Calculated properties

According to DFT-PBEsol, CuPt-ordered In0.5Al0.5P(11-20) surface in R3m, No. 160 (6.0 Å film) has an ionization potential of 5.5 eV.
According to rev-vdW-DF2, a nanosheet of ordered Sn0.75Ge0.25S2 in P2/m, No. 10 (1 layer) has an ionization potential of 6.8 eV.